Computed values

At the LDA level, InKO₂ [P6₃/mmc] shows a volume of 14 Å3/atom.